{"compound": "NV⁻ in 3C-SiC with back Sn+Sn+Sn at (+0.1, +0.1, −1)% strain", "method": "r2SCAN hyperfine tensor", "dipolar coupling b of ¹³C at C1 [MHz]": 23.0}